First-principles data

| formula | symmetry | case | theory | remark | result |
|---|---|---|---|---|---|
| clean W(110) | - | Co atom (in C11H10Co2O5; bonded to 5 C and Co, and to W of the surface) of the adsorbed product of the step CCTBA → CO* + C11H10Co2O5* (CCTBA dissociates at its Co-C bond), at a coverage of 0.88/nm² | r2SCAN+rVV10 | the product may have lower forms | min. Co-C bond distance 1.75 angstrom; longest Co–C bond length 2.24 angstrom; bonded Co–Co distance 2.52 angstrom; r(Co_ads–W_surf) 2.69 angstrom; z − z(top heavy atom of the adsorbate-free surface) 2.3 angstrom |
| hydroxylated (1̄11) surface of monoclinic HfO₂ with 2.3 terminal and 2.3 bridging OH groups per nm² | - | surface Hf atom (bonded to 6 O and H, and to C of the adsorbate; 1.6 Å below the adsorbate-free surface's top heavy atom) beside intact adsorbed HfCp2Me2, at a coverage of 0.76/nm² | PBEsol ΔSCF on r2SCAN+rVV10 geometries | its lab check passed, but had no case like this; its calibration, in a metal, may not carry over; less sure for a transition metal in a compound | Hf 4f7/2 core-level binding energy (CLBE, from the surface's pre-adsorption vacuum level, aligned to one measured peak) 21.11 eV |
| non-crystalline In-Zn oxide of metal composition In:Zn = 5:1 | - | In atom (neighbours O at 2.01, 2.04, 2.09 and 2.19 Å; nearest metal In at 3.25 Å; 2.42 Å from the defect) at an O vacancy (charge +2; the missing O was bonded to 3 In; nearest metals In at 2.3 Å, In at 2.4 Å, In at 2.4 Å, In at 3.2 Å and In at 3.5 Å) | LAK on r2SCAN geometries | such values missed their lab check, which had only other elements; a learned potential made the glass | ¹¹⁵In quadrupole coupling C_Q (eQV_zz/h) 322 MHz; quadrupolar asymmetry 0.77 |
| the aqueous equilibrium [Fe(H2O)6]³⁺ + C8H4O4²⁻ ⇌ [Fe(C8H4O4)(H2O)4]⁺ + 2 H2O | - | ligand, in any protonation state: phthalate | PBE0-D3(BJ)/SMD//B3LYP-D4 with 12 explicit outer waters | the same calculation in ωB97M-V/SMD missed its lab check; the method's mean absolute error on like measurements is 3.3 log units | base-10 logarithm of the binding constant K at 25 °C 8.4 |
| an N vacancy near the interface of pseudomorphic Al0.5Ga0.5N on GaN(0001) | - | 6.0 Å into the Al0.5Ga0.5N from interface 1, the Ga face, (0001), of GaN against Al0.5Ga0.5N, at a site bonded to 2 Al + 2 Ga | HSE06 | one site in one model | total spin moment in charge state -1 0.00 Bohr magnetons; shortest Al-Ga distance across the vacancy in charge state -1 2.73 angstrom |
| a shorted capacitor of polar (Pca21) Hf0.5Zr0.5O2 (111) between Ir(111) electrodes | - | 6 cation planes thick, ordered alloy, fcc Ir strained to fit the film, abrupt single-domain model, polarization counted from cubic fluorite, with 1/2 O added for each outermost cation at its top interface | TASK on r2SCAN+rVV10 geometries | not checked against measurements | ΦBn(P↑) − ΦBn(P↓), averaged over both interfaces -0.21 eV |
| P21/c-phase Hf₀.₅Zr₀.₅O₂ with 6.25% of the cation sites taken by Sc and 3.12% of the anion sites taken by H | - | zero external stress, random alloy modelled by one Hf₁₅Zr₁₅Sc₂O₆₂H₂ SQS | PBEsol | not checked against measurements | tr(ε∞)/3 5.12 |
| the reaction HCOOH* → COOH* + H* on Ru(0001) precovered with 5.9 CO per nm² | - | 1.02 nm² cell | RPBE//rev-vdW-DF2 | the barrier may be too high, as the path starts above the reactants' lowest state; the reactant is unbound in this method, so this means little | activation barrier relative to the adsorbed reactant 0.40 eV |
| GaN(101̄0) terminated with one F per top Ga and one H per top N, after adsorption of 4.1 HF per nm² | - | 0.99 nm^2 surface supercell | r2SCAN+rVV10 | a rebuilt layer, which a real surface needn't reach | pre-modification mean Bader charge of surface N that becomes bonded to 1 added H -1.63 e; mean Bader charge of surface N bonded to 1 added H, after modification -1.48 e; initial mean bond distance to back-bonded Ga neighbors, intact bonds, for surface N that takes up 1 added H 1.936 angstrom; ⟨d(N–Ga)⟩ of the intact back bonds after modification for surface N bonded to 1 of the added H atoms 1.943 angstrom |
| AlH3(N(CH3)3) adsorbed on Al-terminated RuAl(100) precovered with 13.0 F per nm² | - | cell cross-section 1.07 nm^2 | optB88-vdW//rev-vdW-DF2 | the same calculation in rev-vdW-DF2 missed its lab check on clean surfaces; the layer rearranges into a higher form than its reference, and a lower one may exist; an adsorbed state may be short-lived | E_ads (negative if bound) -2.12 eV; ΔΔE_ads vs. clean surface (positive = weaker binding) -0.04 eV |
| the reaction CHCNH2* → CHCNH* + H* on Al/Cu-terminated η2-CuAl(001) (axes b < c < a) | - | - | harmonic transition-state theory on optB88-vdW//rev-vdW-DF2 | the same calculation in rev-vdW-DF2 missed its lab check on barriers | log10 kf(200 °C) in s⁻¹ -0.6; log10 kf(300 °C) in s⁻¹ 1.7; log10 kf(400 °C) in s⁻¹ 3.4; 300 °C reverse rate constant per site at unit coverages, log10(k/s⁻¹) 0.3; common logarithm of the reaction probability per molecule striking the surface from the gas at 300 °C 0.0 |
| α-Al₂O₃ | - | Ge substitutional on Al neighboring a Mg substitutional on Al, global-minimum configuration found for each charge state | DD-r2SCAN | the pair may not be bound; not checked against measurements | defect relaxation volume in charge state -2 at EF = E_VBM 17.0 Å3; defect relaxation volume in charge state -2 at EF = E_CBM 1.0 Å3; slope of defect formation energy vs. (001) biaxial tensile strain, charge state -2, Fermi level at VBM -743 meV/%; dE_f/dε for uniaxial stress ∥ [100] (ε > 0 in tension, q = -2, EF = E_VBM, min. over orientations) -294 meV/%; strain coefficient of the formation energy (tension positive) for uniaxial loading along [100] with free lateral relaxation, most positive over orientations, charge -2, Fermi level at EV -241 meV/% |
| CHCHCCH(O)CH₂CH₂CC* → CHCHCCH(O)CH₂CHCC* + H* on Rh(100) | - | - | r2SCAN+rVV10//rev-vdW-DF2 | not checked against measurements | reaction energy E_rxn, non-interacting separate adsorbates 0.46 eV |
| interstitial O near the interface of amorphous HfO2 on amorphous In2O3 | - | 6.8 Å into the amorphous In2O3 from interface 1, bonded to 1 In + 2 O at charge +2, bonded to 4 In at charge -2, Fermi level at the VBM of amorphous In2O3, against O2 molecules | HSE06 | one site in one model; its depth differs with its charge; not checked against measurements | formation energy for a defect charge of +2 -2.14 eV |
| antipolar orthorhombic Pbca HfO₂ with a titanium cation fraction of 6.25% | - | εxx = εyy = 0% referred to the polar phase's (001) plane, this phase's own lowest-energy orientation, one SQS realization, Hf₃₀Ti₂O₆₄ | r2SCAN | not checked against measurements | ΔE vs. polar Pca21 film -10.0 meV per formula unit |
| adsorbed Cu6 cluster on an α-cristobalite SiO₂(101) slab with areal densities of 2.4 nm⁻² for OSi(CH3)3 and 2.4 nm⁻² for OH | - | lowest-energy structure found, unreacted with the surface | r2SCAN+rVV10 | this method missed its lab check; may include a change of the surface itself; an atom lies within the surface; rests on an intact structure that is metastable against reacting with the surface | ΔE of fission into supported clusters of size 4 and 2 1.75 eV; ΔE of fission into supported clusters of size 3 and 3 2.84 eV |
| bilayer of H-WSTe (S-W-Te from the bottom) midway between AbA BcB and AbA CaC stacking | - | stacking written from the bottom layer up, anion sites capitalized | LDA | not checked against measurements; rough, as the gap is nearly or fully closed | relative stacking energy (AbA BcB set to zero) 31.27 meV per unit cell; van der Waals gap (distance between facing atomic planes) 3.276 angstrom; dipole potential step (upper vacuum relative to lower vacuum) 2511.5 mV |
| gadolinium-doped HfO₂ in the polar Pca2_1 phase, Gd on 6.25% of cation sites with compensating V_O on 1.56% of O sites | - | (001) thin film, 0% epitaxial strain, one Hf₃₀Gd₂O₆₃ SQS supercell, lowest unconstrained path found for ferroelectric switching of 32 f.u. | r2SCAN | not checked against measurements; the path passes a structure below both polar states | energy barrier to polarisation reversal, ΔEb 33.4 meV per formula unit |
| zircon-type ZrSiO₄ | - | F substitutional on O neighboring a La substitutional on Zr, global-minimum configuration found for each charge state | HSE06 | the supercell may bias an open shell's anisotropy; not checked against measurements | slope of defect formation energy vs. (001) biaxial tensile strain, charge state +1, Fermi level at VBM -261 meV/%; dE_f/dε for uniaxial stress ∥ [100] (ε > 0 in tension, q = +1, EF = E_VBM, min. over orientations) -152 meV/%; strain coefficient of the formation energy (tension positive) for uniaxial loading along [100] with free lateral relaxation, most positive over orientations, charge +1, Fermi level at EV -98 meV/% |
| In-Ga-Zn oxide (amorphous, 3:1:1 metal atomic ratio) | - | O atom (neighbours Zn at 1.84 Å (which has 4 O), Ga at 1.87 Å (4 O), In at 2.16 Å (6 O); 2.16 Å from the defect) at an O vacancy (charge +2; the missing O was bonded to 1 In, 1 Ga and 1 Zn; nearest metals In at 2.1 Å, Ga at 2.1 Å, Zn at 2.4 Å, In at 3.2 Å and Ga at 3.3 Å) | r2SCAN | such values missed their lab check; a learned potential made the glass | ¹⁷O quadrupole coupling constant (C_Q) 3.98 MHz; quadrupolar asymmetry 0.70 |
| (11-20) surface of hexagonal (P-3m1) La2O3 | - | bare, lowest termination found | r2SCAN+rVV10 | not checked against measurements | excess surface energy 1.31 J/m2 |
| rock salt ZnO with Na on 16.7% of the cation sites and Ga on 16.7% of the cation sites | - | stress-free, one quasi-random Zn32Na8Ga8O48 cell | r2SCAN+rVV10 | - | Bader charge of Zn (average) 1.32 e; Bader charge of Ga (average) 1.95 e; Bader charge of Na (average) 0.85 e; Bader charge of O (average) -1.35 e |
| Ga₂O₃ with an amorphous structure | - | O atom (neighbours Ga at 1.83 Å (which has 5 O), Ga at 1.83 Å (4 O), Ga at 1.93 Å (4 O); 2.93 Å from the defect) at an O vacancy holding one H (charge 0; as H on metal; the missing O was bonded to 3 Ga; nearest metals Ga at 1.6 Å, Ga at 1.8 Å, Ga at 2.3 Å, Ga at 3.3 Å and Ga at 3.7 Å) | LAK on r2SCAN geometries | not checked against measurements; a learned potential made the glass; this form is never the stable one in HSE06 | Fermi contact coupling A_iso of ¹⁷O -100 MHz; smallest-magnitude principal value of the ¹⁷O hyperfine tensor -92.0 MHz; intermediate-magnitude principal value of the ¹⁷O hyperfine tensor -92.0 MHz; largest-magnitude principal value of the ¹⁷O hyperfine tensor -117 MHz |
| amorphous Si₂N₂O with 1.7 × 10¹⁴ NH₂/cm², 3.4 × 10¹⁴ OH/cm² and 3.4 × 10¹⁴ NH/cm² | - | etch step (*O)2Si(OH)2 + H2O(g) + H2O(g) → (*O)Si(OH)3 + *OH + H2O(g) (H2O breaking the Si-O back bond, with a second H2O as the proton's relay; once the site has reacted with 1 H2O), four-coordinate Si site, Si-O = 1.61/1.62/1.64/1.65 Å in the initial state, 1.65 Å bond dissociates, 1.18 nm² periodic cell | rev-vdW-DF2//r2SCAN+rVV10 | not checked against measurements; one patch of a glass that a learned potential made; one site of one small amorphous model; the reference surface relaxed to a lower form; the surface is metastable, as it has a lower form | energy of co-adsorption of both molecules prior to reaction (exothermic negative) -1.39 eV; rxn energy (sep. reactants → sep. products, best site found) -1.01 eV |
| monoclinic ZrO₂ | P2₁/c, No. 14 | Nb substitutional on Zr neighboring interstitial F, charge +1, spin 1/2, about C1 symmetry, nucleus: Zr with 7 O at 2.05 to 2.28 Å, 4.27 Å from the atom with the most spin | PBEsol on HSE06 geometries | a lower, rearranged state exists; the isotropic part lacks core polarization | axial hyperfine parameter b of ⁹¹Zr (defined by A∥ = a + 2b) -3.41 MHz |
| CuAu-type InGaAs₂ | - | As antisite on the Ga site, total magnetization (μB): 0 for q = +2, 1 for q = +1 | HSE06 | such energies were too low in their lab check | vertical transition energy for radiative electron capture, initial charge state +2 0.18 eV; vertical optical transition energy for electron ionization at q = +1 0.52 eV; vertical emission energy for recombination of a valence band hole with the defect in charge state +1 0.11 eV; vertical optical ionization energy, hole to the valence band, initial charge state +2 0.45 eV |
| AlN | - | Be substitutional on Al neighboring a S substitutional on N, global-minimum configuration found for each charge state | r2SCAN | not checked against measurements | defect relaxation volume in charge state +1 at EF = E_VBM 9.5 Å3; defect relaxation volume in charge state +1 at EF = E_CBM 16.2 Å3; slope of defect formation energy vs. (001) biaxial tensile strain, charge state +1, Fermi level at VBM -102 meV/%; dE_f/dε for uniaxial stress ∥ [100] (ε > 0 in tension, q = +1, EF = E_VBM, min. over orientations) -47 meV/%; strain coefficient of the formation energy (tension positive) for uniaxial loading along [100] with free lateral relaxation, most positive over orientations, charge +1, Fermi level at EV -15 meV/% |
| H-terminated Si(100)-(2×1) (one H per dimer atom) | - | etch step (*Si)2(*SiH)Si• + NF3(g) → (*Si)2(*SiH)SiF + NF2(g) (the dangling bond taking F from NF3), supercell cross-section 1.18 nm² | HSE06-D3(BJ)//r2SCAN+rVV10 with a ωB97M-V cluster correction | not checked against measurements | adsorption energy ΔE_ads of the unreacted species (more negative = more strongly bound) -0.11 eV; ΔE (separated reactants → separated products) -3.33 eV; energy of reaction from infinitely separated reactants to surface-bound products prior to desorption -3.46 eV; desorption energy E_des of the volatile product 0.13 eV |
| non-crystalline In-Ga oxide of metal composition In:Ga = 3:1 | - | O atom (bonded to 4 In; 3.02 Å from the defect) at an O vacancy (charge +2; the missing O was bonded to 4 In; nearest metals In at 2.1 Å, In at 2.2 Å, In at 2.4 Å, In at 2.6 Å and In at 3.5 Å) | r2SCAN | not checked against measurements; a learned potential made the glass; the structure isn't a minimum in HSE06; without the cell's charged background, about 0.2 eV higher per unit of positive charge; with the core hole its sign may differ | ΔEB(O 1s, initial state) with respect to the pristine-film O average 0.36 eV; defect-induced initial-state shift in the O 1s binding energy of the same atom -0.07 eV |
| Ge on Si's site near the interface of SiO2 on Si(001) (model 3) | - | 1.6 Å into the amorphous SiO2 from interface 2, at a site bonded to 4 O | HISS | one site in one model; shallow levels aren't counted | thermodynamically stable charge state across the entire band gap of Si 0.00 e |
| cubic BN (F-43m) with a 1.56% S fraction on the N sublattice (1.3×10²¹ cm⁻³) | - | regularly spaced neutral dopants, constrained to the pristine r2SCAN cell, no SO coupling | HSE06 on r2SCAN geometries | not checked against measurements | EF − E_CBM 0.487 eV |
| gas-phase reaction HfCp2Cl2 + cyclo[OSiH2OSiH2] → Hf(OSiH2OSiH2(cyclo[CHCHCHCHCH]))CpCl2 | - | second reactant: a molecular model of a siloxane ring of two Si; surface modeled: silica | ωB97M-V//ωB97X-D3(BJ) | - | ratio of the Eckart tunneling-corrected to the uncorrected rate constant for the highest TS at 100 °C 1; ratio of the Eckart tunneling-corrected to the uncorrected rate constant for the highest TS at 200 °C 1; ratio of the Eckart tunneling-corrected to the uncorrected rate constant for the highest TS at 300 °C 1; ratio of the Eckart tunneling-corrected to the uncorrected rate constant for the highest TS at 400 °C 1 |